Calculated properties

Crystal, Space group, Method, Calculated smallest valence-to-conduction band separation at the same k-point [eV]
Ta3I4Cl3, Pa-3, HSE06, 1.72
Co3O2(BO3), P2/m, r2SCAN+U, 1.62